crystal, theory, m_spin(Eu) [μ_B], m_spin(Mn) [μ_B]
orthorhombic EuMnO3, PBE+U, 6.16, 3.43